DFT results

- substitutional Cl at the O site in low-density amorphous InGaZnO₄ (ρ = 5.24 g/cm³), at an O site with original Ga–O bonds of 1.86 and 1.90 Å and Zn–O bonds of 2.03 and 2.27 Å: DD-PBE0 (remark: a learned potential made the glass; not checked against measurements; one site in one model) reaction energy of filling the O vacancy (negative if favourable) (from ½Cl2, charge 0 when empty and +1 when filled, Fermi level at the conduction band minimum) -1.64 eV, reaction energy of filling the O vacancy (negative if favourable) (from ½Cl2, charge +2 when empty and +1 when filled, Fermi level at the conduction band minimum) -2.19 eV
- N occupying the oxygen site in a-In₂O₃, on a fourfold-coordinated O site with In neighbors at 2.12, 2.12, 2.18 and 2.25 Å in the defect-free host: HISS (remark: a learned potential made the glass; not checked against measurements, and a related check on crystals missed; one site in one model) reaction energy of filling the O vacancy (negative if favourable) (from ½N2, charge 0 when empty and -1 when filled, Fermi level at the conduction band minimum) -0.43 eV, reaction energy of filling the O vacancy (negative if favourable) (from ½N2, charge +2 when empty and -1 when filled, Fermi level at the conduction band minimum) -0.25 eV
- F occupying the oxygen site in a-Ga₂O₃, on a threefold-coordinated O site with Ga neighbors at 1.90, 1.90 and 1.98 Å in the pristine host: HSE06 (remark: a learned potential made the glass; not checked against measurements; one site in one model) reaction energy of filling the O vacancy (negative if favourable) (from ½F2, charge 0 when empty and +1 when filled, Fermi level at the conduction band minimum) -3.81 eV, reaction energy of filling the O vacancy (negative if favourable) (from ½F2, charge +2 when empty and +1 when filled, Fermi level at the conduction band minimum) -5.04 eV
- N on O's site in amorphous In-Ga-Zn oxide (In:Ga:Zn = 1:1:2), at an O site originally bonded to Zn at 1.94 Å, Zn at 2.00 Å, In at 2.12 Å, Ga at 2.14 Å: r2SCAN (remark: a learned potential made the glass; not checked against measurements, and a related check on crystals missed; one site in one model) reaction energy of filling the O vacancy (negative if favourable) (from ½N2, charge 0 when empty and -1 when filled, Fermi level at the conduction band minimum) 0.08 eV, reaction energy of filling the O vacancy (negative if favourable) (from ½N2, charge +2 when empty and -1 when filled, Fermi level at the conduction band minimum) -0.58 eV
- F_O defect in a-In-Zn-O (In/Zn = 2/1), site: O, original first shell: 3 In at 2.09/2.22/2.25 Å + 1 Zn at 2.47 Å: HSE06 (remark: a learned potential made the glass; not checked against measurements; one site in one model; includes a lasting rearrangement of the glass) reaction energy of filling the O vacancy (negative if favourable) (from ½F2, charge 0 when empty and +1 when filled, Fermi level at the conduction band minimum) -4.39 eV, reaction energy of filling the O vacancy (negative if favourable) (from ½F2, charge +2 when empty and +1 when filled, Fermi level at the conduction band minimum) -2.89 eV
- N on O's site in amorphous Ga-Zn oxide (Ga:Zn = 1:5), at an O site originally bonded to Ga at 1.81 Å, Zn at 1.86 Å, Zn at 1.92 Å: HSE06 (remark: a learned potential made the glass; not checked against measurements, and a related check on crystals missed; one site in one model) reaction energy of filling the O vacancy (negative if favourable) (from ½N2, charge 0 when empty and -1 when filled, Fermi level at the conduction band minimum) 0.58 eV, reaction energy of filling the O vacancy (negative if favourable) (from ½N2, charge +2 when empty and -1 when filled, Fermi level at the conduction band minimum) 0.53 eV
- N_O in amorphous In-Ga-Zn-O (In:Ga:Zn = 1:3:2), originally fourfold-coordinated O site, 1.84 Å to Ga, 1.98 Å to Zn, 2.01 Å to Ga, 2.16 Å to Zn: HISS (remark: a learned potential made the glass; not checked against measurements, and a related check on crystals missed; one site in one model) reaction energy of filling the O vacancy (negative if favourable) (from ½N2, charge 0 when empty and -1 when filled, Fermi level at the conduction band minimum) -1.21 eV, reaction energy of filling the O vacancy (negative if favourable) (from ½N2, charge +2 when empty and -1 when filled, Fermi level at the conduction band minimum) -1.74 eV
- F_O defect in a-In-Zn-O (In/Zn = 1/2), on a fourfold-coordinated O site with In neighbors at 2.11, 2.13, 2.26 and 2.32 Å in the defect-free host: r2SCAN (remark: a learned potential made the glass; not checked against measurements; one site in one model; includes a lasting rearrangement of the glass) reaction energy of filling the O vacancy (negative if favourable) (from ½F2, charge 0 when empty and +1 when filled, Fermi level at the conduction band minimum) -4.57 eV, reaction energy of filling the O vacancy (negative if favourable) (from ½F2, charge +2 when empty and +1 when filled, Fermi level at the conduction band minimum) -4.41 eV
- F_O in amorphous In-Ga-Zn-O (In:Ga:Zn = 3:2:1), site mean: HSE06 (relaxed in HSE06) (remark: a learned potential made the glass; not checked against measurements) reaction energy of filling the O vacancy (negative if favourable) (from ½F2, charge 0 when empty and +1 when filled, Fermi level at the conduction band minimum) -4.49 eV, reaction energy of filling the O vacancy (negative if favourable) (from ½F2, charge +2 when empty and +1 when filled, Fermi level at the conduction band minimum) -4.42 eV
- N on O's site in amorphous In-Ga-Zn oxide (In:Ga:Zn = 4:2:3), at an O site originally bonded to Ga at 1.83 Å, Zn at 2.03 Å, In at 2.18 Å: HISS (remark: a learned potential made the glass; not checked against measurements, and a related check on crystals missed; one site in one model) reaction energy of filling the O vacancy (negative if favourable) (from ½N2, charge 0 when empty and -1 when filled, Fermi level at the conduction band minimum) -0.27 eV, reaction energy of filling the O vacancy (negative if favourable) (from ½N2, charge +2 when empty and -1 when filled, Fermi level at the conduction band minimum) -0.88 eV
- Cl_O in amorphous In-Ga-Zn-O (In:Ga:Zn = 10:1:1), where the host O had one 1.84 Å bond to Ga and two bonds to In of 2.04 and 2.14 Å: DD-PBE0 (remark: a learned potential made the glass; not checked against measurements; one site in one model; includes a lasting rearrangement of the glass) reaction energy of filling the O vacancy (negative if favourable) (from ½Cl2, charge 0 when empty and +1 when filled, Fermi level at the conduction band minimum) -1.34 eV, reaction energy of filling the O vacancy (negative if favourable) (from ½Cl2, charge +2 when empty and +1 when filled, Fermi level at the conduction band minimum) -1.84 eV
- Cl_O defect in a-Ga-Zn-O (Ga/Zn = 1/1), where the host O had one 1.79 Å bond to Ga and two bonds to Zn of 1.90 and 1.95 Å: DD-PBE0 (remark: a learned potential made the glass; not checked against measurements; one site in one model) reaction energy of filling the O vacancy (negative if favourable) (from ½Cl2, charge 0 when empty and +1 when filled, Fermi level at the conduction band minimum) -0.82 eV, reaction energy of filling the O vacancy (negative if favourable) (from ½Cl2, charge +2 when empty and +1 when filled, Fermi level at the conduction band minimum) -3.65 eV
- Cl_O defect in a-In-Ga-O (In/Ga = 1/1), O site, original bond lengths 2.02 Å (Ga) and 2.09, 2.17, 2.33 Å (In): HSE06 (remark: a learned potential made the glass; not checked against measurements; one site in one model) reaction energy of filling the O vacancy (negative if favourable) (from ½Cl2, charge 0 when empty and +1 when filled, Fermi level at the conduction band minimum) -0.72 eV, reaction energy of filling the O vacancy (negative if favourable) (from ½Cl2, charge +2 when empty and +1 when filled, Fermi level at the conduction band minimum) -2.18 eV
- N_O defect in a-In-Zn-O (In/Zn = 5/1), where the host O had one 1.93 Å bond to Zn and two bonds to In of 2.10 and 2.14 Å: r2SCAN (remark: a learned potential made the glass; not checked against measurements, and a related check on crystals missed; one site in one model; in a larger cell the conduction band may take its electrons) reaction energy of filling the O vacancy (negative if favourable) (from ½N2, charge 0 when empty and -1 when filled, Fermi level at the conduction band minimum) 1.21 eV, reaction energy of filling the O vacancy (negative if favourable) (from ½N2, charge +2 when empty and -1 when filled, Fermi level at the conduction band minimum) 2.97 eV
- F_O defect in a-In-Ga-O (In/Ga = 1/5), in place of an O atom that had two Ga neighbors at 1.87 and 1.89 Å and one In neighbor at 2.13 Å: r2SCAN (remark: a learned potential made the glass; not checked against measurements; one site in one model) reaction energy of filling the O vacancy (negative if favourable) (from ½F2, charge 0 when empty and +1 when filled, Fermi level at the conduction band minimum) -4.76 eV